First-principles data

| Crystal | Symmetry | Functional | Volume [Å³ per atom] |
|---|---|---|---|
| MgNiTe | F-43m | r²SCAN | 19 |